Computed values

LDA gives La<sub>2</sub>Pt<sub>3</sub>NiAl<sub>4</sub> [P-4m2, tetragonal] a N(E) within ~0.4 eV of E<sub>F</sub> of 0.740 states/eV per atom.
rev-vdW-DF2 predicts that a neutral Au interstitial in Sr2AuBi [P4/mmm] (32-atom cell, from the pure elements) (remark: doubtful: it includes the strain energy of another functional's geometry) has a formation energy E<sub>f</sub> of -0.3 eV.
LDA predicts that P on the Se site (P<sub>Se</sub>) (2-fold site) in Ag<sub>2</sub>TeSe<sub>4</sub> [Pbam, orthorhombic] (1 in every 16 substituted) (remark: doubtful: the cells may differ in a second way, such as a distortion that only some of them made, so their differences needn't come from the stated change) has a N(E) within ~0.4 eV of E<sub>F</sub> of 0.401 states/eV per atom.
GGA-PBEsol gives a (100) slab of GdOs<sub>2</sub>Si<sub>2</sub> [I4/mmm, tetragonal] (8.3 Å thick) an average nearest-neighbor distance ⟨d<sub>NN</sub>⟩ of 2.508 Å, a slab thickness d between the centres of the outermost atoms of 6.327 Å and a smallest interatomic separation of 2.344 Å.